InIrO4 (space group Cmmm) by DFT-r2SCAN → shear modulus 80 GPa, Young's modulus 214 GPa
Zn$_3$Pd$_4$Ti (space group I4/mmm, #139) by DFT-r2SCAN → shear modulus 61 GPa, Young's modulus 163 GPa
TaMg$_2$N$_3$ (space group C2/m, #12) by DFT-r2SCAN → shear modulus 149 GPa, Young's modulus 358 GPa
WSc$_6$O$_{12}$ (space group R$\bar{3}$, #148) by r2SCAN+rVV10 → shear modulus 84 GPa, Young's modulus 220 GPa